Simulation summary

Compound, Case, Method, Remark, Thermodynamic threshold energy at 0 K [eV]
SnBr3 + Cl⁺ + 2e⁻ channel in the electron ionization of gas-phase SnClBr3, -, CCSD(T)//ωB97X-D3(BJ), not checked against measurements, 16.40
gas-phase dissociative electron attachment e⁻ + Ta(NEtMe)3 → Ta(NEtMe)2⁻ + NEtMe, -, r2SCAN-D4//ωB97X-D3(BJ), not checked against measurements; a ground state's spin is unsure, 3.41
"O⁻ formation from gaseous PbOF by electron-induced ion-pair dissociation, leaving PbF⁺", -, r2SCAN-D4//ωB97X-D3(BJ), not checked against measurements, 9.00
gas-phase dissociative ionization e⁻ + GaMe(OiPr) → GaMe + OiPr⁺ (rearranged) + 2 e⁻, -, r2SCAN-D4//ωB97X-D3(BJ), not checked against measurements, 8.12
gas-phase ion-pair formation e⁻ + ZrCl2(OMe) → ZrCl2⁻ + OCH3⁺ (rearranged) + e⁻, -, PBE0-D3(BJ)//ωB97X-D3(BJ), not checked against measurements, 11.17
gas-phase dissociative ionization e⁻ + LaEtCl2 → LaCl2 + C2H5⁺ + 2 e⁻, -, PBE0-D3(BJ)//ωB97X-D3(BJ), not checked against measurements, 10.80
the gas-phase ion-pair formation e⁻ + PHF2 → PF2⁺ + H⁻ + e⁻, -, B2GP-PLYP-D3(BJ)//ωB97X-D3(BJ), not checked against measurements, 11.42
the gas-phase ion-pair formation e⁻ + Mo(C6H6)(CO) → Mo(CO)⁻ + C6H6⁺ + e⁻, -, PBE0-D3(BJ)//ωB97X-D3(BJ), not checked against measurements; the double hybrid and the other functionals disagree; a ground state's spin is unsure, 10.86
formation of H⁻ and neutral SiH(thf) by DEA to SiH2(thf) in the gas phase, thf: tetrahydrofuran, ωB97M-V//ωB97X-D3(BJ), not checked against measurements, 2.59
gas-phase dissociative electron attachment e⁻ + Si(NH2)(OMe)2 → Si(NH2)(OMe)⁻ + OCH3, -, ωB97M-V//ωB97X-D3(BJ), not checked against measurements, 3.19
gas-phase dissociative ionization e⁻ + BMeI → BMe + I⁺ + 2 e⁻, -, PBE0-D3(BJ)//ωB97X-D3(BJ), not checked against measurements, 13.17
gas-phase ion-pair formation e⁻ + PCl2(OiPr) → PCl2⁻ + OiPr⁺ (rearranged) + e⁻, -, ωB97M-V//ωB97X-D3(BJ), not checked against measurements, 7.80
gas-phase dissociative electron attachment e⁻ + TeMe → Te + CH3⁻, -, PBE0-D3(BJ)//ωB97X-D3(BJ), not checked against measurements, 2.37
reaction AsCl2Br(g) + e⁻ → AsClBr⁻(g) + Cl(g), -, r2SCAN-D4//ωB97X-D3(BJ), not checked against measurements; a ground state's spin is unsure, 1.46
the gas-phase dissociative ionization e⁻ + ZnCl2(OMe2) → ZnCl2⁺ + Me2O + 2 e⁻, -, r2SCAN-D4//ωB97X-D3(BJ), not checked against measurements, 11.98
SiHBr + H⁺ + 2e⁻ channel in the electron ionization of gas-phase SiH2Br, -, r2SCAN-D4//ωB97X-D3(BJ), not checked against measurements, 16.34
"process e⁻ + FeH(CO) → FeH⁻ + CO (DEA, gas phase)", -, B2GP-PLYP-D3(BJ)//ωB97X-D3(BJ), not checked against measurements; spin-contaminated, 1.08
"O⁻ formation from gaseous MoO(OH) by electron-induced ion-pair dissociation, leaving Mo(OH)⁺", -, B2GP-PLYP-D3(BJ)//ωB97X-D3(BJ), not checked against measurements, 12.93
gas-phase dissociative electron attachment e⁻ + Co(OMe)2 → Co(OMe) + OCH3⁻, -, ωB97M-V//ωB97X-D3(BJ), not checked against measurements; a ground state's spin is unsure; spin-contaminated, 2.32
gas-phase dissociative electron attachment e⁻ + SnH3(NHMe) → SnH3⁻ + NHMe, -, ωB97M-V//ωB97X-D3(BJ), not checked against measurements, 0.93
gas-phase dissociative electron attachment e⁻ + Ga(vinyl) → Ga⁻ + C2H3, -, ωB97M-V//ωB97X-D3(BJ), not checked against measurements; an atom's spin-orbit lowering may be too small, 2.86
dissociation of an isolated GaBr2I molecule into GaBrI and Br⁻ upon capture of a free electron, -, r2SCAN-D4//ωB97X-D3(BJ), not checked against measurements, 0.10
the gas-phase dissociative electron attachment e⁻ + Bi(OtBu) → Bi + OtBu⁻, -, CCSD(T)//ωB97X-D3(BJ), not checked against measurements, 0.38
gas-phase dissociative electron attachment e⁻ + W(O)Me → WMe⁻ + O, -, r2SCAN-D4//ωB97X-D3(BJ), not checked against measurements, 6.77
Zr⁺ + Br⁻ ion-pair channel in gas-phase electron–ZrBr collisions, -, PBE0-D3(BJ)//ωB97X-D3(BJ), not checked against measurements; a ground state's spin is unsure; an atom's spin-orbit lowering may be too small, 7.44
gas-phase dissociative ionization e⁻ + Co(CO)2(NO)(NCMe) → Co(CO)2(NCMe)⁺ + NO + 2 e⁻, NCMe: acetonitrile, ωB97M-V//ωB97X-D3(BJ), not checked against measurements; spin-contaminated, 7.13
the gas-phase dissociative electron attachment e⁻ + SbOF3 → SbF3⁻ + O, -, PBE0-D3(BJ)//ωB97X-D3(BJ), not checked against measurements, 0.74
the gas-phase dissociative ionization e⁻ + SbCl → Sb + Cl⁺ + 2 e⁻, -, CCSD(T)//ωB97X-D3(BJ), not checked against measurements, 15.88
gas-phase dissociative ionization e⁻ + IrCp(PF3) → IrCp⁺ + PF3 + 2 e⁻, -, B2GP-PLYP-D3(BJ)//ωB97X-D3(BJ), not checked against measurements; a ground state's spin is unsure, 9.37
the gas-phase ion-pair formation e⁻ + SiMeBr2 → SiBr2⁻ + CH3⁺ + e⁻, -, CCSD(T)//ωB97X-D3(BJ), not checked against measurements, 10.38
the gas-phase dissociative ionization e⁻ + CFBrI2 → CFI2 + Br⁺ + 2 e⁻, -, PBE0-D3(BJ)//ωB97X-D3(BJ), -, 14.12
gas-phase dissociative ionization e⁻ + BCl2(NMe2) → BCl2 + NMe2⁺ + 2 e⁻, -, r2SCAN-D4//ωB97X-D3(BJ), "not checked against measurements; a ground state's spin is unsure; the ion is taken intact, though it has a lower isomer", 13.57